{"compound": "SiGe5", "space_group": "P-4m2", "method": "r2SCAN+rVV10", "V/N [Å³ per atom]": 22.1}
{"compound": "PdPt3", "space_group": "I4/mmm", "system": "using the PdCu3 cell parameters", "method": "MACE-MPA-0 (machine-learned potential)", "softest optical mode frequency at q = 0 (negative if unstable) [cm^-1]": 156.1}
{"compound": "ScB3N4", "space_group": "P-43m", "method": "PBEsol", "G_Hill [GPa]": 70.60, "Young's modulus E in the Hill approximation [GPa]": 194.9, "stiffness matrix element C11 [GPa]": 400.3, "stiffness matrix element C12 [GPa]": 207.3, "stiffness matrix element C44 [GPa]": 57.17}
{"compound": "MnAl5", "space_group": "P-62m", "system": "+1% (0001) biaxial strain", "method": "LDA", "E_strained − E_unstrained [meV per atom]": 2.495, "average in-plane stress (tensile positive) [GPa]": 2.663}
{"compound": "Na2AuCl", "space_group": "Fm-3m", "method": "PBEsol", "remark": "without LO-TO splitting", "highest-frequency Γ mode without LO–TO splitting [cm^-1]": 150}
{"compound": "CsRb2TlCl4", "space_group": "I4/mmm", "method": "PET-OMat-S+D3(BJ) (machine-learned potential)", "V/N [Å³ per atom]": 36.7}
{"compound": "LaNbSe4", "space_group": "C2/c", "method": "PBEsol", "V/N [Å³ per atom]": 25.7}
{"compound": "HfSc3Ta4Ga4", "space_group": "I4mm", "system": "ε_[100] = -3%, uniaxial", "method": "SevenNet-0 (machine-learned potential)", "remark": "without LO-TO splitting", "highest-frequency Γ mode without LO–TO splitting [cm^-1]": 216}